Q: What does HSE06-D3(BJ)//r2SCAN+rVV10 give for the reaction MoOCl4 → MoOCl3* + Cl* on HfO2(-111) (monoclinic, hydroxylated, terminal OH 2.3/nm², bridging OH 2.3/nm²) (supercell area of 1.31 nm²) (remark: not checked against measurements; other bonds change too)?
A: The energy of the adsorbed products relative to the separated reactants is -2.97 eV.

Task: estimate the optB88-vdW//r2SCAN+rVV10 result for the reaction [C2H5S2]* + Ru(tmm)(CO)3 → [C2H5S2]Ru(tmm)(CO)2* + CO (Ru(tmm)(CO)3 = tricarbonyl(trimethylenemethane)ruthenium) at a full inhibitor layer of 1,2-ethanedithiol (bound by ethanedithiol → C2H5S2* + ½ H2; 3.4 per nm²), less one molecule per cell, on bare TiN(100) surface (supercell area of 1.78 nm²) (remark: not checked against measurements; other bonds change too; the reference layer relaxed to a lower form).
Answer: energy of the adsorbed products relative to the separated reactants -0.30 eV and ΔE_rxn (separated reactants → separated products) -0.04 eV

Task: estimate the optB88-vdW//r2SCAN+rVV10 result for the reaction O-H* + HfCl4 → O-HfCl3* + HCl at a full inhibitor layer of (dimethylamino)dimethyl(octyl)silane (bound by SiMe2(nOct)(NMe2) + H* → SiC10H23* + C2H7N; 2.8 per nm²), less one molecule per cell, on amorphous SiO2 with 4.1 OH/nm² (supercell area of 1.45 nm²) (remark: not checked against measurements; one patch of a glass that a learned potential made; the reference layer relaxed to a lower form; the slab has a lower form).
Answer: energy of the adsorbed products relative to the separated reactants -0.29 eV

Q: What does rev-vdW-DF2//r2SCAN+rVV10 give for the reaction Ru(PhEt)(Et-chd) → Ru(Et-chd)* + PhEt* (Ru(PhEt)(Et-chd) = (1-ethyl-1,4-cyclohexadiene)(ethylbenzene)ruthenium) at a full inhibitor layer of 3-hexyne (bound by hexyne → C6H9* + ½ H2; 2.7 per nm²), less one molecule per cell, on bare Cu(111) (1.48 nm² cell) (remark: not checked against measurements; the inhibitors move aside, over an unknown barrier)?
A: The energy of the adsorbed products relative to the separated reactants is -0.03 eV.

Q: What does rev-vdW-DF2//r2SCAN+rVV10 give for the reaction [C6H17N2Si]* + HfCp2Me2 → Me* + [C6H17N2Si]Hf(C5H5)2Me* (HfCp2Me2 = bis(cyclopentadienyl)dimethylhafnium) at a full inhibitor layer of bis(dimethylamino)dimethylsilane (bound by SiMe2(NMe2)2 → SiC6H17N2* + ½ H2; 1.9 per nm²) on pristine Ru(0001) (supercell area of 1.57 nm²) (remark: not checked against measurements)?
A: The energy of the adsorbed products relative to the separated reactants is 0.33 eV.

Task: estimate the RPBE//r2SCAN+rVV10 result for the reaction C2H6Si* → CH3* + CH3Si* at a full inhibitor layer of dichlorodimethylsilane (bound by SiMe2Cl2 → SiC2H6* + 2 Cl*; 2.0 per nm²) on pristine W(110) (supercell area of 1.48 nm²) (remark: r2SCAN+rVV10 missed its lab check on layers' densities and losses; other bonds change too; the products may lie far above their lowest places).
Answer: reaction energy with products adsorbed -0.02 eV

Q: What does r2SCAN+rVV10 give for the reaction AlCl3 → AlCl* + Cl* + Cl* on pristine Mo(110) (supercell area of 1.12 nm²) (remark: not checked against measurements)?
A: The energy of the adsorbed products relative to the separated reactants is -3.89 eV.

Task: estimate the HSE06-D3(BJ)//r2SCAN+rVV10 result for the reaction Ru(EtCp)2 → C14H17Ru* + H* (by C-H scission; Ru(EtCp)2 = bis(ethylcyclopentadienyl)ruthenium) at a full inhibitor layer of aniline (bound by aniline + OH* → C6H6N* + H2O; 2.7 per nm²) on OH-terminated a-MoO3 (4.1 OH/nm²) as a model for molybdenum native oxide (supercell area of 1.46 nm²) (remark: not checked against measurements; one patch of a glass that a learned potential made).
Answer: energy of the adsorbed products relative to the separated reactants -0.55 eV